A thin film exposing the (010) face of CaNiAl (about 8 Å thick (on the ordered crystal's own axes), with Co for the outermost Ni) was studied in HSEsol (remark: doubtful: the result may owe much to the strain of another method's geometry), where its vacuum work function equals 2.94 eV. A (100)-oriented surface of tetragonal Mg2HfGa5 (space group I4/mmm) (8.0 Å film) was studied in GGA-PBEsol, where its vacuum work function equals 4.10 eV. A (11-20)-oriented surface of hexagonal La2RhAs2 (space group P63/mmc) (8.5 Å film) was studied in EV93, where its vacuum work function equals 3.14 eV. Within GGA-PBEsol, a nanosheet of monoclinic ReOF2 (space group C2/m) (1 layer) (remark: doubtful) is found to have a vacuum work function of 7.00 eV. Within optB88-vdW, a thin film exposing the (001) face of MgTaGe (about 14 Å thick (on the ordered crystal's own axes)) (remark: doubtful) is found to have a vacuum work function of 3.99 eV. A (001)-oriented surface of tetragonal La9Ga4 (space group I4/m) (7.6 Å film) was studied in r²SCAN, where its vacuum work function equals 2.96 eV. Within LDA, a (100)-oriented surface of tetragonal MgLaPdSi2 (space group I-4m2) (10.4 Å film) is found to have a vacuum work function of 3.95 eV. Within HSE, the (11-20) surface of CoNiCu3 (space group R3m) (5.0 Å film) is found to have a vacuum work function of 4.19 eV. Within vdW-DF-cx, a (11-20)-oriented surface of hexagonal Y2AsSb (space group P63/mmc) (10.4 Å film) is found to have a vacuum work function of 3.67 eV. A (001)-oriented surface of tetragonal Ta3Au2 (space group I4/mmm) (22.8 Å film) was studied in r2SCAN+SOC, where its vacuum work function equals 4.98 eV. A (100)-oriented surface of monoclinic CoPt3Ni2 (space group C2/m) (19.4 Å film) was studied in PBEsol+SOC, where its vacuum work function equals 5.35 eV. Within HSE, the (100) surface of Ni5In (space group Cmmm) (3.6 Å film) (remark: doubtful) is found to have a vacuum work function of 4.23 eV.